Simulation summary

Calculations on ordered Si₀.₃₇₅Ge₀.₆₂₅ (Pmm2) (biaxially strained by +0.75% in the (100) plane) with DFT (PBEsol) yield a lowest optical phonon at the zone centre (negative if imaginary) of 77.92 cm⁻¹.

Calculations on AuNaBr₃ (C2/m) with DFT (PBE) yield a lowest optical phonon at the zone centre (negative if imaginary) of 23.43 cm⁻¹.

With BLYP+D3(BJ), we obtain for ferroelectric NaNO₂ a lowest optical phonon at the zone centre (negative if imaginary) of 152.1 cm⁻¹.

Calculations on a two-dimensional (2D) nanosheet of Mg₂H₂O₃ (both in-plane lattice constants changed by +3%) with DFT-LDA yield a lowest optical phonon at the zone centre (negative if imaginary) of 135.1 cm⁻¹.